Formula & Symmetry & Method & Remark & net magnetic moment μ [Bohr magnetons per atom] \\
\hline
MoReN & P-6m2 & DFT (r2SCAN) & - & 0.00 \\
CsFeF$_4$ & I4$_1$/a & DFT (r2SCAN) & - & 0.00 \\
Ag2PbGeS4 & Ama2 & DFT (r2SCAN) & - & 0.00 \\
SnSi$_3$S$_8$ & P$\bar{4}$ & r2SCAN+rVV10 & - & 0.00 \\
Hg3AsSe4I & P31c & r2SCAN+D4 & - & 0.00 \\
KHTeOF4 & P21 & r2SCAN+rVV10 & - & 0.00 \\
Er$_2$Ir$_3$Si$_5$ & Ibam & DFT-PBE & 4f moments left out & 0.00 \\
NaCuF$_3$ & C2/c & DFT (r2SCAN) & - & 0.00 \\
Ba$_3$SrNb$_2$O$_9$ & P6$_3$/m & DFT (r2SCAN) & - & 0.00 \\
CsCoF$_4$ & Cmcm & r2SCAN+U & - & 0.00 \\
CrCl2 & C2/m & r2SCAN+U+rVV10 & - & 0.00 \\
Li$_5$Hg$_2$As$_3$Se$_{12}$ & I$\bar{4}$ & DFT (r2SCAN) & - & 0.00 \\